Computed values

formula  symmetry  system  functional  result
monoclinic hafnium(IV) oxide  P2₁/c, monoclinic  La-for-Hf substitution adjacent to a Nb-for-Hf substitution  HSE06 hybrid DFT  (2+/+) CTL above the VBM 0.22 eV; (2+/+) CTL below the CBM 5.47 eV; (+/0) CTL above the VBM 0.60 eV; (+/0) CTL below the CBM 5.09 eV; (0/-) CTL above the VBM 4.00 eV; (0/-) CTL below the CBM 1.69 eV
tetragonal strontium iron molybdenum oxide (101) surface  I4/m, tetragonal  outermost layer a half layer of Fe, subsurface O  r2SCAN meta-GGA  scalar surface stress ½ Tr f (positive if tensile) -1.6 N/m
rhombohedral Ta₆Zn₇ (011̄2) surface  R3̄m, rhombohedral  outermost layer TaZn₂, subsurface Ta  r2SCAN meta-GGA  WF 4.3 eV
LuNbₓTa₁₋ₓO₄ (x = 0.25)  C2/c, monoclinic  random solid solution  HSE06 hybrid DFT  calculated band gap in the presence of spin-orbit coupling 5.31 eV